First-principles data

Crystal; System; Theory; Remark; Ga–Te distance at Ga with 6 neighbours [Å]; Ga–Se distance at Ga with 6 neighbours [Å]; In–Se distance at In with 4 neighbours [Å]; In–Te distance at In with 4 neighbours [Å]
GaInSeTe₂ monolayer of the α-In₂Se₃ structure type, stacked Te-Ga-Se-In-Te upward from the bottom; top-tetrahedral reversed form strained to the lattice of the bottom-tetrahedral polar form; r2SCAN+rVV10; "not checked against measurements; the reversed form is unstable"; 2.75; 2.85; 2.52; 2.80